Relaxed structures from a DFT study of interstitial H in amorphous SnO2

They can include metastable forms and reference structures, such as a clean host or a free molecule. Learned potentials proposed many of the starting structures, and made any amorphous part.

A periodic cell (HO104Sn52, charge -1), relaxed in HSE06:
157
Lattice="12.6788 0 0 0 12.6788 0 0 0 12.6788" pbc="T T T"
O 8.765 4.802 0.347
O 10.529 7.804 0.258
O 0.942 10.574 0.4
Sn 2.221 1.498 0.533
O 10.798 2.667 0.766
Sn 4.145 4.013 0.872
Sn 1.843 9.021 1.204
O 11.631 5.664 1.407
O 0.221 7.849 1.379
O 6.074 10.874 1.435
O 9.043 11.738 1.363
O 6.739 6.718 1.521
O 8.22 9.102 1.451
Sn 4.162 11.708 1.538
Sn 10.125 4.403 1.625
O 3.673 9.8 1.559
O 12.218 12.542 1.64
O 0.795 2.645 1.67
Sn 0.864 4.662 1.655
Sn 6.188 8.857 1.668
O 3.567 2.398 1.902
O 2.336 12.665 1.874
O 5.392 0.525 2.019
O 2.788 5.051 2.018
Sn 7.268 12.521 2.01
O 5.683 3.869 2.329
Sn 11.734 1.721 2.376
O 2.642 7.853 2.79
O 8.615 4.307 2.921
Sn 9.348 10.124 2.861
O 11.451 3.666 3.03
O 7.253 1.657 3.137
Sn 6.833 5.377 3.054
Sn 12.043 7.33 3.094
O 10.327 8.344 3.133
O 1.527 10.119 3.146
Sn 0.948 11.964 3.132
Sn 5.19 2.11 3.176
O 9.966 1.373 3.321
O 0.639 5.68 3.414
O 5.495 8.872 3.536
O 4.117 11.356 3.614
O 7.877 11.502 3.691
O 5.109 6.099 3.771
Sn 3.054 6.163 3.763
O 10.769 11.19 3.778
Sn 3.437 9.431 3.877
O 12.579 0.755 3.95
Sn 8.589 2.729 4.237
O 10.757 6.144 4.225
O 7.567 6.795 4.271
O 0.144 8.277 4.601
O 8.598 9.277 4.564
O 4.582 1.443 4.847
O 2.968 4.588 4.843
Sn 10.165 0.001 4.899
Sn 11.906 4.584 4.868
Sn 9.358 7.433 4.936
O 1.998 12.607 4.932
O 7.173 3.955 5.049
O 3.645 7.748 5.119
O 0.491 3.076 5.242
Sn 5.686 7.482 5.198
O 10.141 3.68 5.367
Sn 3.964 12.308 5.421
Sn 7.429 10.591 5.524
O 8.873 1.4 5.697
O 3.358 10.279 5.802
Sn 0.77 1.223 5.878
O 5.917 11.788 6.029
O 11.403 0.961 6.18
O 6.6 8.93 6.191
O 0.307 5.447 6.266
O 9.108 11.506 6.27
Sn 12.368 8.917 6.354
O 12.549 10.867 6.401
Sn 1.918 4.282 6.467
O 10.426 8.276 6.524
O 5.88 6.045 6.572
O 8.864 6.209 6.622
O 2.403 2.322 6.702
Sn 7.366 4.793 6.899
Sn 10.202 2.485 6.969
O 1.413 8.111 7.141
O 4.025 0.245 7.443
H 7.349 8.244 7.427
Sn 3.171 9.167 7.492
O 2.878 5.53 7.615
O 4.648 7.915 7.678
O 0.913 0.511 7.776
O 8.429 3.319 7.794
O 11.494 3.602 7.92
O 7.384 0.716 8.043
Sn 5.825 12.169 8.069
O 7.403 10.773 8.22
Sn 9.647 7.291 8.268
O 7.746 8.002 8.314
Sn 0.226 11.402 8.305
Sn 9.03 11.998 8.271
Sn 4.528 6.101 8.446
O 9.972 1.167 8.45
O 5.943 4.591 8.526
O 11.581 6.699 8.454
O 12.356 9.234 8.514
O 4.662 10.443 8.479
O 2.093 10.591 8.503
Sn 2.768 1.55 8.578
O 10.744 11.155 8.78
Sn 0.776 7.536 9.046
O 1.79 3.161 9.07
O 9.347 5.5 9.213
Sn 8.375 1.957 9.404
Sn 11.532 4.87 9.38
O 2.662 8.03 9.488
Sn 6.604 9.323 9.61
O 4.423 2.057 9.716
O 0.769 5.654 9.726
Sn 3.448 11.32 9.89
O 2.413 0.247 10.027
O 9.788 8.516 9.986
O 5.387 12.213 10.12
O 3.744 4.903 10.162
Sn 11.338 9.719 10.212
O 8.569 12.669 10.196
Sn 5.385 3.721 10.301
O 5.179 7.094 10.307
O 0.063 11.204 10.394
O 6.838 2.263 10.497
O 9.631 3.066 10.657
O 12.443 3.447 10.666
Sn 1.84 4.255 10.679
O 12.575 8.142 10.86
O 6.879 4.893 11.095
Sn 8.909 5.171 11.127
O 10.936 5.587 11.223
Sn 3.751 8.189 11.224
O 3.657 10.136 11.374
Sn 5.534 0.997 11.492
O 8.048 7.095 11.536
O 8.011 10.205 11.48
Sn 11.308 2.201 11.568
O 10.696 0.363 11.863
O 10.629 10.515 11.977
Sn 8.901 11.932 11.996
O 0.542 1.043 12.11
O 5.189 2.875 12.214
Sn 6.226 6.485 12.162
Sn 9.05 8.695 12.173
O 2.542 3.274 12.303
Sn 12.14 6.836 12.341
Sn 12.376 11.857 12.338
O 0.902 5.344 12.425
O 3.878 0.255 12.513
O 2.35 7.763 12.459
O 5.508 8.35 12.548
O 7.206 0.356 12.635
O 4.55 5.662 12.677
